DFT results

K2LiFeCl6 (P21/c) was studied in r²SCAN+U+rVV10, where its largest atomic moment equals 3.97 μB, its magnetisation equals 0.00 T and its lead of parallel spins over the best other order equals -119 meV per magnetic atom.
FrCuF3 (C2/c) was studied in r²SCAN (remark: the magnetic order is undecided), where its largest atomic moment equals 0.75 μB, its magnetisation equals 0.12 T and its lead of parallel spins over the best other order equals 0.0 meV per magnetic atom.
Gd4Mg3Ag9 (Pm-3m) was studied in PBE, where its largest atomic moment equals 7.05 μB, its magnetisation equals 0.51 T, its size of the spin polarisation at Fermi level equals 2 % and its lead of parallel spins over the best other order equals -6 meV per magnetic atom.
Within r²SCAN+U, orthorhombic TcCrLiO₄ (No. 36) is found to have a largest atomic moment of 2.48 μB, a magnetisation of 0.50 T and a lead of parallel spins over the best other order of -115.5 meV per magnetic atom.